First-principles data

## tetragonal BiInN$_4$Sc$_2$ (P4/mmm)
optB86b-vdW results
density of states within about 0.2 eV of the Fermi energy: 0.131 states/eV per atom

## hexagonal IMoSb (P$\bar{6}$m2)
DFT (LDA) results
density of states within about 0.2 eV of the Fermi energy: 1.078 states/eV per atom

## cubic germanium (Ge) (Ia$\bar{3}$)
DFT-r2SCAN results
density of states within about 0.2 eV of the Fermi energy: 0.131 states/eV per atom

## orthorhombic CoHf$_2$Ni$_2$Si$_4$ (Imm2), at 12 gigapascals
DFT-PBE results
lattice parameter a: 3.904 Å
unit-cell parameter b: 6.753 Å
unit-cell parameter c: 9.362 Å
crystallographic density D$_x$: 8.686 g/cc
mean nearest-neighbour (NN) spacing: 2.368 Å
minimum distance from Ni to its nearest neighbors: 2.308 Å